{"formula": "Nb4GaC2P", "sg": "P-6m2", "case": "neutral P vacancy, P-rich", "xc": "r²SCAN", "formation energy [eV]": 2.76}
{"formula": "Y3Co2Ge3", "sg": "Cmcm", "case": "neutral vacant cobalt site, μ_Co at the Co-rich limit", "xc": "r²SCAN", "formation energy [eV]": 0.95}
{"formula": "MgHgS2", "sg": "R3m", "case": "neutral Mg vacancy, Mg-rich", "xc": "r²SCAN", "formation energy [eV]": 5.37}
{"formula": "La2RuAgN", "sg": "P4/mmm", "case": "neutral vacant lanthanum site, μ_La at the La-rich limit", "xc": "r²SCAN", "formation energy [eV]": 2.96}
{"formula": "ErMn12", "sg": "I-4m2", "case": "neutral vacant erbium site, μ_Er at the Er-rich limit", "xc": "r²SCAN", "formation energy [eV]": 4.06}
{"formula": "Pb4ZrTi3O12", "sg": "I4mm", "case": "neutral Ti vacancy, site 2a at 0 0 0.77, Ti-rich", "xc": "r²SCAN", "formation energy [eV]": 12.56}
{"formula": "wurtzite MgTe", "sg": "P63mc", "case": "neutral Te vacancy, Te-rich", "xc": "r²SCAN+rVV10", "formation energy [eV]": 3.99}
{"formula": "Mg5MnRh6", "sg": "Cmmm", "case": "neutral vacant magnesium site, Wyckoff position 2a at (0, 0, 0), Mg-rich limit", "xc": "r²SCAN", "remark": "ends as Rh on Mg's site beside a vacancy of Rh", "formation energy [eV]": 2.64}
{"formula": "D019 ZrNi3", "case": "neutral vacant nickel site, μ_Ni at the Ni-rich limit", "xc": "r²SCAN", "formation energy [eV]": 1.60}
{"formula": "In(TeO3)Cl", "sg": "P2_1/c", "case": "neutral vacant indium site, μ_In at the In-rich limit", "xc": "r²SCAN+rVV10", "formation energy [eV]": 8.50}
{"formula": "alpha-Si3N4", "case": "neutral vacant nitrogen site, Wyckoff 6c, x = 0.0, y = 0.69, z = 0.04, nitrogen-rich", "xc": "r²SCAN", "formation energy [eV]": 5.81}
{"formula": "NiRhCuZn", "sg": "F-43m", "case": "neutral vacant nickel site, μ_Ni at the Ni-rich limit", "xc": "r²SCAN", "formation energy [eV]": 0.88}
{"formula": "Mg3CdTe4", "sg": "P-43m", "case": "neutral vacant magnesium site, μ_Mg at the Mg-rich limit", "xc": "r²SCAN+rVV10", "formation energy [eV]": 4.35}
{"formula": "MgSc2S4", "sg": "Fd-3m", "case": "neutral Sc vacancy, Sc-rich", "xc": "r²SCAN", "formation energy [eV]": 9.43}
{"formula": "Ca3Ga2Si3O12 garnet", "case": "neutral vacant silicon site, μ_Si at the Si-rich limit", "xc": "r²SCAN", "formation energy [eV]": 13.58}
{"formula": "W7Mo", "sg": "Im-3m", "case": "neutral vacant molybdenum site, μ_Mo at the Mo-rich limit", "xc": "r²SCAN", "formation energy [eV]": 3.51}
{"formula": "Y2(CN2)3", "sg": "C2/m", "case": "neutral vacant nitrogen site, 4i, frac. coords. 0.01 0 0.24, μ_N at the N-rich limit", "xc": "r²SCAN", "formation energy [eV]": 3.33}
{"formula": "La4MnOSe6", "sg": "P6_3mc", "case": "neutral vacant oxygen site, μ_O at the O-rich limit", "xc": "r²SCAN", "formation energy [eV]": 6.81}
{"formula": "Mn5Ge3", "sg": "P63/mcm", "case": "neutral Ge vacancy, Ge-rich", "xc": "r²SCAN", "formation energy [eV]": 2.07}
{"formula": "hexagonal CrSi2", "case": "neutral vacant chromium site, μ_Cr at the Cr-rich limit", "xc": "r²SCAN", "formation energy [eV]": 2.84}
{"formula": "SrCrSi4O10", "sg": "P4/ncc", "case": "neutral vacant silicon site, μ_Si at the Si-rich limit", "xc": "r²SCAN+U", "formation energy [eV]": 9.63}
{"formula": "BaSn(PO4)2", "sg": "C2/m", "case": "neutral Sn vacancy, Sn-rich", "xc": "r²SCAN", "formation energy [eV]": 12.40}
{"formula": "Ta3Co3C", "sg": "Fd-3m", "case": "neutral vacant cobalt site, 32e site (0.2, 0.2, 0.2), under Co-rich conditions", "xc": "r²SCAN", "formation energy [eV]": 2.02}
{"formula": "Ti5Al2C3", "sg": "R-3m", "case": "neutral C vacancy, site 6c at 0 0 0.36, C-rich", "xc": "r²SCAN", "formation energy [eV]": 2.73}